First-principles data

Y2Ni3Rh in R-3m, compare: elements by PBEsol => volume V from the PBE functional revised for solids (PBEsol) 15.35 Å3/atom, PBEsol formation enthalpy ΔH_f at 0 K -0.528 eV atom⁻¹
Cs2GaF5 in Pnma by r2SCAN+rVV10 => bulk modulus B 39 GPa
Hg2NpO4 in P21/c by r2SCAN+rVV10 => crystallographic density D_x 9.82 g/cm3, decomposition energy (negative if stable) -18 meV atom⁻¹, cohesive energy 4.40 eV atom⁻¹
ScRhAl5 in P4/mmm by MS2 => E_f -0.6 eV atom⁻¹
CrV3O6 in P1, neutral vanadium monovacancy by r2SCAN+U => change in net spin moment caused by a single vacancy 1 μB
ZnGa3ON3 in P1, (100) surface plane by r²SCAN => E_surf 1.6 J/m^2
TlLuTe2 in R-3m, (0001) surface plane by r²SCAN => ionization potential (IP) 3.8 eV
Fe4RhAl2 in R-3m, (01-18) surface plane by r²SCAN => work function 4.1 eV
Sr3MnTiO7 in Cmcm by r2SCAN+U => cell volume per atom 12 Å3/atom
Cd2Zn2TeSe3 in C2, neutral Zn vacancy by r²SCAN => change in net spin moment caused by a single vacancy 1.05 μB
AgZnInTe3 in Cm by HSE06 => calculated band gap E_g 1.0 eV
Pr2Ni2In in P4/mbm by r²SCAN => bulk modulus B 74 GPa
Sr4LaO(BO3)3 in Cm, (010) surface by HSE06, as a correction to r2SCAN (remark: from the mean of two faces 0.4 eV apart; a learned potential puts a cut that couldn't be used 0.28 J/m² lower) => depth of the HSE06 conduction band minimum below the vacuum level 0.43 eV, ionization energy (HSE06) 6.15 eV
Ni2TiSi in Pnma, (101) surface plane by r²SCAN (remark: on (101), S next to Ti, H to Ni and Ti) => activation barrier E_a for H2S(ads) dissociation calculated with the r2SCAN functional 0.20 eV, E_TS(H2S dissociation, r²SCAN) -0.862 eV
NaLaSe2 in R-3m by r²SCAN => calculated band gap E_g 2.5 eV
Ba7Cu24ScO32 in Cm by r2SCAN+U => E_f -1.4 eV atom⁻¹